Formula  Theory  Result
Sn for Si in the film (site 10, with 5 Ti and 3 Si as neighbours) at a contact of amorphous Ti0.50Si0.50 on Si, wide sample 6  DFT (r2SCAN)  dopant-induced volume change ΔV 4.94 Å³; remaining energy difference once the dopant is removed 0.0014 eV; absolute value of the volume change that persists after the dopant is removed 0.046 Å³
insertion SiHF + H3Si–NH2 → H3Si–SiHF–NH2  CCSD(T) at the basis limit  entrance-channel well depth 76.58 kJ mol⁻¹; energy of the insertion transition state relative to the free reactants -19.36 kJ mol⁻¹; energy change of the reaction -211.27 kJ mol⁻¹
C-decorated Σ3(111) boundary in Cu (interstitial position 1, 5× supercell)  r²SCAN (CP2K, on a learned potential's structure, f shell: True, mesh ang: 28, transmission mesh ang: 130)  RA 0.407 fΩ m²
iridium Σ19(331) boundary with O incorporated interstitially at position no. 1  HSE06 (our DFT code, on a learned potential's structure, mesh ang: 24)  E_seg per defect -2.41 eV; GB energy -0.64 J m⁻²
a Σ11(113) grain boundary in Cu with its tight atom taken out, in a 2-fold cell  HSE06 (our DFT code, on a learned potential's structure, mesh ang: 24)  E_seg per defect -0.0845 eV; GB energy 1.092 J m⁻²
O2 on strained Pt(111) (ε = +2.6%) with 3/4 ML O*  BEEF-vdW (Quantum ESPRESSO, free layers: 2, k points: 12, layers: 4)  activation energy for O2 dissociation 1.39 eV; dissociative ΔE_ads of O2 0.82 eV; electron work function prior to the arrival of O2 6.65 eV
oxygen adsorbed on Sc(0001) strained by +0.7%  RPA (GPAW, cutoff ev: 390)  O adsorption energy at 1/4 ML coverage -6.56 eV
oxygen chemisorbed on a one-atom-thick palladium overlayer on the (111) face of iridium  the mean of r²SCAN and BEEF-vdW  O adsorption energy at 1/4 ML coverage -1.03 eV; ΔE_ads(O, 1/4 → 1/2 ML) -0.34 eV; incremental adsorption energy of O from 1/2 to 1 ML coverage 0.89 eV; energy to exchange the top two layers with adsorbed oxygen 0.035 eV atom⁻¹
O2 on a monolayer of Pt on Ru(0001), with oxygen at 1/4 ML  BEEF-vdW (Quantum ESPRESSO, free layers: 2, k points: 12, layers: 4)  activation energy for O2 dissociation 1.17 eV; dissociative ΔE_ads of O2 0.68 eV; electron work function prior to the arrival of O2 6.28 eV
P_Si at the a-Ti0.50(Si,Ge)0.50/Si0.5Ge0.5 contact (wide sample 4, layer 5, site 3, nearest neighbors: 4 Si)  r²SCAN (VASP, unrelaxed)  segregation energy with respect to a bulk site -0.48 eV; electron barrier height shift -0.347 eV
Σ3(111) grain boundary in Cu with substitutional O at the tight site (6-fold supercell)  DFT (r2SCAN)  grain boundary excess volume 0.310 Å; RA 0.544 fΩ m²
Si¹⁺–O–Si³⁺ pathway for silicon migration (across 29, Si–O–Si angle of 144°) in model C of the interface between (110) silicon and SiO2 at +3.2% strain  hybrid DFT (HSE06)  formation energy referenced to the atom in crystalline Si 2.29 eV; total-energy change for the migration step 0.870 eV; migration barrier 2.24 eV
W Σ11(332) GB with P and F co-segregated to interstitial sites 2 and 3 respectively  LDA (CP2K, on a learned potential's structure)  RA 1.737 fΩ m²
second form of the Σ = 27 (115) CSL boundary in iridium with H occupying the compact Ir site  HSE06 (our DFT code, on a learned potential's structure, mesh ang: 32)  E_seg per defect -0.49 eV; GB energy 1.69 J m⁻²
(11-24) grain boundary in Ru with C at interstitial sites 2 and 3  DFT (r2SCAN)  grain boundary excess volume 0.728 Å; RA 0.723 fΩ m²
oxygen on Ni(111) at +2% strain  the mean of r²SCAN and BEEF-vdW  O adsorption energy at 1/4 ML coverage -2.47 eV; ΔE_ads(O, 1/4 → 1/2 ML) -1.58 eV; incremental adsorption energy of O from 1/2 to 1 ML coverage -0.11 eV; work function change at 1/4 ML 0.90 eV; O–surface stretching frequency at 1/4 ML 481 cm-1; energy to exchange the top two layers with adsorbed oxygen 0.00 eV atom⁻¹